Computed values

According to r2SCAN molecular dynamics, one impact of a neutral 50 eV Ar atom on fluorinated m-HfO2(-111) (18.3 F/nm²) (incident along the normal, aimed at a point 0.1 Å from the middle of the widest gap between the top atoms, on a line that passes 1.73 Å from F 1.0 Å above the top and 1.85 Å from F 0.3 Å above the top, slab at 0 K, at the moment of the greatest force on the projectile) (remark: the total energy wasn't well conserved; one trajectory, not a mean) has an E_kin of the projectile of 6.66 eV.
According to r2SCAN+rVV10, the band of the symmetric C-H stretch of CH3 bonded to Si (3 modes per cell) at the reacting site before the step O-SiMe3* + MoO2Cl2 → O-MoO2Cl* + SiMe3Cl (earlier: SiMe3(NMe2) binds at O-H and loses NMe2 as HNMe2) on α-cristobalite SiO2(101) with 4.9 single silanols per nm² (1.6 nm² cell) (remark: such values missed their lab check in r2SCAN+rVV10) has an intensity-weighted band centre (harmonic) of 3008 cm-1, an anharmonic wavenumber ν̃_anh (Morse approximation) of 2882 cm-1 and a harmonic frequency with H replaced by D of 2162 cm-1.